DFT results

## interstitial silicon near the interface of SiO2 on Si3N4, 2.3 Å from interface 1 on the a-Si3N4 side, q = +2: 2 N neighbours, q = -2: 1 N + 3 Si neighbours
HSE06 results
remark: one site in one model; its rebonding leaves an atom further out short of a bond; this method missed its lab check
transition level above valence band of amorphous Si3N4 (+1/0): 2.52 eV
transition level below conduction band of amorphous Si3N4 (+1/0): 1.92 eV
transition level above valence band of amorphous SiO2 (+1/0): 4.94 eV
transition level below conduction band of amorphous SiO2 (+1/0): 2.53 eV